Simulation summary

When neutral Ti<sub>Mn</sub> in TiMn<sub>2</sub>S<sub>6</sub> [#164] (relative to the pure elements, supercell of 36 atoms) is calculated with PET-OMat-S (machine-learned potential) (remark: doubtful: it includes the strain energy of another functional's geometry), the formation energy is -1.84 eV.

When Ni substituting for Li (site 1 of 3) in Li5ReO6 [C2/m] (1 in 20) is calculated with HSE06, the calculated widest gap in the density of states around E<sub>F</sub> is 2.009 eV, the calculated highest occupied to lowest unoccupied eigenvalue gap is 0.232 eV, the net μ<sub>spin</sub> per cell is 1 Bohr magnetons and the max. atomic spin moment m<sub>s</sub> is 1.703 Bohr magnetons.

We ran PBEsol on P<sub>S</sub> in In<sub>2</sub>S<sub>2</sub>Se [#109] (site fraction 1/16) and found that its net μ<sub>spin</sub> per cell is 1 Bohr magnetons and its max. atomic spin moment m<sub>s</sub> is 0.379 Bohr magnetons.

When Sb substituting for Pt in L12 Pt3In [Pm-3m] (1 in 24) is calculated with PBEsol, the density of states N(E) averaged over approximately E<sub>F</sub> ± 0.4 eV is 0.463 states/eV per atom.

When neutral V<sub>O</sub> (next to 1 Mo and 1 Ti) in Ba<sub>3</sub>Ti<sub>2</sub>MoO<sub>9</sub> [#164] (relative to the pure elements, supercell of 30 atoms) is calculated with r²SCAN+rVV10, the formation energy is 6.26 eV.

When CsRbBi<sub>2</sub>O<sub>5</sub> [#1] is calculated with GW (G₀W₀@r²SCAN), the calculated band-gap energy is 2.79 eV.

When CaCu<sub>2</sub>O<sub>3</sub> [#59] is calculated with r2SCAN, the density of states N(E) averaged over approximately E<sub>F</sub> ± 0.4 eV is 0.278 states/eV per atom.

We ran PBEsol on O<sub>N</sub> in Hf<sub>3</sub>GeCN [#164] (dopant: O, 12.5%) and found that its density of states N(E) averaged over approximately E<sub>F</sub> ± 0.4 eV is 0.312 states/eV per atom.

We ran PBEsol on ZrVS<sub>4</sub> [#7] (remark: without LO-TO splitting) and found that its maximum zone-center phonon frequency (no LO-TO splitting) is 404 cm⁻¹.

When the (010) surface of MgCdTe2 [C2/m] (4.2 Å film) is calculated with LDA, the EA is 3.81 eV.

Experimentally, BaTiO3 (perovskite, P4mm) has a band gap of 3.3 eV (approximate). We ran GAM on BaTiO<sub>3</sub> [#6] and found that its calculated widest gap in the density of states around E<sub>F</sub> is 1.839 eV and its calculated highest occupied to lowest unoccupied eigenvalue gap is 1.839 eV.

We ran HSE06 on neutral V<sub>Ge</sub> (site 2 of 4) in La<sub>2</sub>RhPdGe<sub>4</sub> [#6] (32-site supercell) and found that its density of states N(E) averaged over approximately E<sub>F</sub> ± 0.4 eV is 0.386 states/eV per atom.

When FeBi<sub>2</sub>(101) surface [#140] (6.5 Å thin film) is calculated with HSE12, the density of states N(E) averaged over approximately E<sub>F</sub> ± 0.2 eV is 0.330 states/eV per atom and the degree of spin polarisation around E<sub>F</sub> is 4.43 %.

We ran optB86b-vdW on Ti<sub>Si</sub> in ilmenite-type ZnSiO<sub>3</sub> [#148] (site fraction 1/8) and found that its calculated widest gap in the density of states around E<sub>F</sub> is 3.355 eV and its calculated highest occupied to lowest unoccupied eigenvalue gap is 3.355 eV.

When a neutral Nb vacancy in Nb3W5 [Im-3m] (32-atom cell, Nb-rich) is calculated with PBEsol, the formation energy is 5.01 eV.

When Zn3Cd3S4Se2 [P1] is calculated with mBJ, the calculated band-gap energy is 2.57 eV.

When Sc<sub>Hf</sub> in HfNiAl<sub>5</sub> [#123] (site fraction 1/4) is calculated with optB88-vdW (remark: doubtful: it includes the strain energy of another functional's geometry), the ΔE<sub>sub</sub> is -0.59 eV.

We ran N12 on neutral H<sub>i</sub> in NaCaIrH<sub>6</sub> [#216] (relative to the pure elements, supercell of 72 atoms) (remark: doubtful: it includes the strain energy of another functional's geometry) and found that its formation energy is 2.11 eV.

When Sr<sub>2</sub>PdZn [#160] is calculated with SevenNet-0 (machine-learned potential) (remark: without LO-TO splitting), the maximum zone-center phonon frequency (no LO-TO splitting) is 161 cm⁻¹.

We ran PBEsol on the (110) surface of B2 ScIr [Pm-3m] (6.8 Å film) and found that its workfunction is 4.29 eV.

We ran PBEsol+SOC on Ru<sub>Cd</sub> in cinnabar-type CdTe (site fraction 1/12) (remark: doubtful: the moment doesn't fit the electron count, so bands are partly filled on this k-mesh) and found that its net μ<sub>spin</sub> per cell is 1.861 Bohr magnetons, its max. atomic spin moment m<sub>s</sub> is 1.142 Bohr magnetons and its largest magnitude of the atomic orbital moment μ<sub>L</sub> is 0.093 Bohr magnetons.

We ran r2SCAN on Ca2Ge3O8 [C2/m] (remark: doubtful) and found that its hole effective mass m<sub>h</sub>* harmonically averaged over directions is 2.479 m₀.

We ran PET-OMAD-S (machine-learned potential) on Rh8Al [I4/mmm] and found that its stiffness matrix element C44 is 172.5 GPa, its Poisson's ratio (Hill) is 0.262, its longitudinal wave velocity of the polycrystalline aggregate is 6.179 km/s, its S-wave velocity of the polycrystalline material is 3.508 km/s and its Debye temperature from elastic constants is 487.8 K.

When HfTi4S4Se6 [P3m1] is calculated with r²SCAN-L (remark: doubtful: it includes the strain energy of another functional's geometry), the formation energy per atom is -1.36 eV atom⁻¹.

We ran LDA on Ta<sub>2</sub>InSe<sub>2</sub>S<sub>2</sub>(100) surface [#44] (6.8 Å thin film) (remark: doubtful: the gap is so narrow that the bands may be crossed or inverted) and found that its calculated min. direct gap is 0.067 eV.

When neutral V<sub>Cd</sub> in a sheet of CdCl<sub>2</sub> (36-atom supercell, Cl-rich conditions) is calculated with PET-OMat-S (machine-learned potential), the formation energy is 1.32 eV.

When Na<sub>2</sub>Cu<sub>2</sub>CrTe<sub>4</sub>(010) surface [#12] (4.0 Å thin film) is calculated with PBEsol, the magnetization M is 0.22 μ_B/atom.

When Cu<sub>Co</sub> (site 4 of 5) in Co<sub>5</sub>Pd<sub>2</sub>Ni [#160] (dopant: Cu, 5%) is calculated with r2SCAN, the density of states N(E) averaged over approximately E<sub>F</sub> ± 0.4 eV is 0.955 states/eV per atom, the degree of spin polarisation around E<sub>F</sub> is -69.45 %, the net μ<sub>spin</sub> per cell is 40.15 Bohr magnetons and the max. atomic spin moment m<sub>s</sub> is 2.010 Bohr magnetons.

We ran r²SCAN+SOC on Ta<sub>Nb</sub> in Nb<sub>3</sub>Ru [#223] (site fraction 1/24) (remark: doubtful: it includes the strain energy of another functional's geometry) and found that its ΔE<sub>sub</sub> is -0.10 eV.

When neutral V<sub>Se</sub> (next to 3 Li, 2 Mn and 1 Sc) in Li<sub>2</sub>ScMnSe<sub>4</sub> [#10] (relative to the pure elements, supercell of 32 atoms) is calculated with HSE06 (remark: doubtful: it includes the strain energy of another functional's geometry), the formation energy is 0.15 eV.

When Te<sub>Br</sub> (site 1 of 2) in Cs<sub>4</sub>HBr<sub>3</sub> [#65] (dopant: Te, 8.33%) is calculated with SOGGA, the net μ<sub>spin</sub> per cell is 1 Bohr magnetons and the max. atomic spin moment m<sub>s</sub> is 0.347 Bohr magnetons.

When In3P2As [Cc] is calculated with PBEsol, the formation energy per atom is -0.20 eV atom⁻¹.